Simulation summary

Compound, Symmetry, Case, Functional, Remark, Result
splitting of Ni(CO)₄* into Ni(CO)₃* and CO* on the Ni₂Al₃(101̄1) surface with aluminum as the outermost layer, -, -, rev-vdW-DF2, -, stretched Ni-C bond length in the TS geometry (bond breaking) 2.79 Å; modulus of the imaginary harmonic frequency of the transition structure on a rigid slab 38 cm⁻¹; q_Bader(ads) at the TS -6.00 e; change in forward activation energy on including zero-point energy -0.03 eV
4H-SiC, P63mc, "interstitial C next to interstitial C, 4H polytype, charge +1, Cs symmetry, local vibrational mode: the 3rd highest of 4, shared by the defect's C and C", RPBE at r2SCAN's lattice, -, ω_harm 1201 cm⁻¹
CH₃CH(CH₃)OH(ads) on Ir(111) at a preadsorbed hfac coverage of 1.9 nm⁻², -, "1.61 nm² cell, hfac: hexafluoroacetylacetonate", RPBE//rev-vdW-DF2, the same calculation in rev-vdW-DF2 missed its lab check on clean surfaces, adsorbate binding energy (negative = attractive) 0.73 eV
SiHI₂ adsorbed on the Si-terminated NiSi₂(111) surface pre-covered by 8.7 Cl nm⁻², -, 1.15 nm² of surface per periodic cell, rev-vdW-DF2, this method missed its lab check on clean surfaces; the surface itself rearranges; an adsorbed state may be short-lived, "ΔE_f (vs. HI(g), SiH₄(g), H₂(g)) -0.63 eV; coverage-induced change in adsorption energy from the clean surface (positive if weaker) 1.84 eV"
gaseous Co(CO)(NO)(PH3), -, name: carbonyl(nitrosyl)(phosphine)cobalt, G0W0@ωB97X-D3(BJ)//ωB97X-D3(BJ), not checked against measurements; spin-contaminated, "E_B of occupied level 13 (numbered from the HOMO, degenerate levels grouped) 13.9 eV; E_B of occupied level 14 (numbered from the HOMO, degenerate levels grouped) 14.2 eV; E_B of occupied level 15 (numbered from the HOMO, degenerate levels grouped) 14.6 eV; E_B of occupied level 16 (numbered from the HOMO, degenerate levels grouped) 14.8 eV; E_B of occupied level 17 (numbered from the HOMO, degenerate levels grouped) 15.1 eV; E_B of occupied level 18 (numbered from the HOMO, degenerate levels grouped) 15.2 eV"
a single W adatom at a B step (with a triangular microfacet) of Zr(0001), -, -, r2SCAN+rVV10, "this method missed its lab check on barriers; the adatom is metastable, as it's lower once it enters or rearranges the surface; it may sink or react before it hops; the slab's magnetism may be an artefact", "energy barrier for adatom hops across the upper terrace 0.199 eV; hop barrier for an adatom attached at the step's foot, moving along the step 0.179 eV; barrier for adatom descent by rolling over the step edge, from the upper-edge site 2.158 eV; ESB for a descending hop (descent transition state relative to terrace transition state) 0.567 eV; step-down diffusion barrier via atomic exchange, relative to the upper-edge site 0.037 eV; excess energy of the exchange-descent transition state over the terrace-diffusion transition state -1.554 eV"
SiH2CH3 adsorbed on Ru/Si-terminated CsCl-type RuSi(110) precovered with 16.5 Ru per nm², -, 0.97 nm² of surface per periodic cell, r2SCAN+rVV10//rev-vdW-DF2, the same calculation in rev-vdW-DF2 missed its lab check on clean surfaces; the program warned about an electronic state, "ΔE_f (vs. CH₄(g), SiH₄(g), H₂(g)) -2.59 eV; coverage-induced change in adsorption energy from the clean surface (positive if weaker) -1.33 eV"
the reaction AlH3* + NiCl2* → AlH3Cl* + NiCl* on Al-terminated NiAl(100), -, -, rev-vdW-DF2, -, stretched Ni-Cl bond length in the TS geometry (bond breaking) 3.10 Å; r(Al···Cl) of the newly forming bond in the transition structure 3.71 Å; modulus of the imaginary harmonic frequency of the transition structure on a rigid slab 74 cm⁻¹; q_Bader(ads) at the TS -3.70 e; change in forward activation energy on including zero-point energy -0.02 eV